{"compound": "Rh4Pt5Zn", "space_group": "#123", "system": "(101) face, 10.8 Å film", "method": "BEEF-vdW", "remark": "doubtful: it includes the strain energy of another functional's geometry", "surface energy per unit area [J m-2]": 1.91}
{"compound": "RuCo4Ni", "space_group": "Amm2", "system": "(110) surface, 6.4 Å film", "method": "vdW-DF2", "remark": "doubtful: it includes the strain energy of another functional's geometry", "surface energy per unit area [J m-2]": 1.99}
{"compound": "ordered GaP0.2As0.8", "space_group": "#119", "system": "(100) face, 7.9 Å film", "method": "WC", "remark": "doubtful: it includes the strain energy of another functional's geometry", "surface energy per unit area [J m-2]": 0.71}
{"compound": "Ba3Y2O6", "space_group": "#139", "system": "(101) face, 8.5 Å film", "method": "vdW-DF3-opt1", "remark": "doubtful: it includes the strain energy of another functional's geometry", "surface energy per unit area [J m-2]": 0.77}
{"compound": "Bi2InS4I", "space_group": "#12", "system": "(010) face, 9.8 Å film", "method": "MACE-MPA-0 (machine-learned potential)", "surface energy per unit area [J m-2]": 0.34}
{"compound": "BaTiPt", "space_group": "#129", "system": "(101) face, 11.6 Å film", "method": "MS-PBEl", "remark": "doubtful: it includes the strain energy of another functional's geometry", "surface energy per unit area [J m-2]": 0.95}
{"compound": "ε-Ag3Sn", "space_group": "Pmmn", "system": "(100) surface, 7.2 Å film", "method": "r²SCAN", "surface energy per unit area [J m-2]": 0.72}
{"compound": "W2Co3Pt4", "space_group": "C2/m", "system": "(110) surface, 10.3 Å film", "method": "vdW-DF2", "remark": "doubtful: it includes the strain energy of another functional's geometry", "surface energy per unit area [J m-2]": 1.97}